Computed values

We ran r²SCAN on S substituting for O (site 6 of 8) in HfSnGe2O8 (Pm) (1 out of 32) and found that its unit-cell parameter a is 4.645 Å, its cell parameter along the b axis is 3.079 Å, its c is 9.291 Å, its average distance from the impurity site to the 3 nearest atoms is 2.268 Å and its ΔV_atom/V_atom is 2.557 %.
We ran r²SCAN on Y substituting for La in LaNiGa3 (I4mm) (1 in 5) and found that its unit-cell parameter a is 4.257 Å, its c is 10.18 Å, its average distance from the impurity site to the 17 nearest atoms is 3.280 Å and its ΔV_atom/V_atom is -1.488 %.